First-principles data

Q: What does PBEsol+D3 give for LiCuAl2Se4 (space group I-42m)?
A: The C44 is 26.51 GPa, the Poisson's ratio (Hill) is 0.341, the speed of sound (longitudinal, polycrystalline) is 4.611 km s⁻¹, the isotropic aggregate V_S is 2.267 km s⁻¹ and the θ_D from the mean sound velocity is 272.4 K.

Task: estimate the HISS result for the (100) surface of γ-TeO2 (space group P212121) (10.7 Å film).
Answer: electron affinity (EA) 3.36 eV

Task: estimate the MS2 result for Cu_Ni (site 3 of 4) in NiRu (space group P3m1, #156) (25% Cu).
Answer: electronic density of states near the Fermi level (within about 0.4 eV) 1.078 states/eV per atom

Q: What does r²SCAN give for the (110) surface of B2CoFe2Pt (space group Fmm2, #42) (5.5 Å film)?
A: The electronic density of states near the Fermi level (within about 0.2 eV) is 0.530 states/eV per atom, the DOS spin polarization near E_F is -45.88 % and the largest atomic spin magnetic moment is 3.084 μ_B.

Q: What does PBEsol give for Y2Sc4As3Te3 (space group P-1)?
A: The atomic volume is 23.4 A^3/atom.

Q: What does HSE06 give for V2TaNb2C5 (space group C2/m) (remark: doubtful: it includes the strain energy of another functional's geometry)?
A: The formation energy is -0.61 eV per atom.

Q: What does HSE06 give for Ba2Rh8SO15 (space group R3m)?
A: The computed largest gap near E_F is 1.998 eV and the computed HOMO-LUMO gap is 0.121 eV.

Task: estimate the LDA result for Sb_Te (site 3 of 4) in CdHg5S2Te4 (space group P3m1, #156) (1 in 12) (remark: doubtful: it includes the strain energy of another functional's geometry).
Answer: energy of substitution 0.96 eV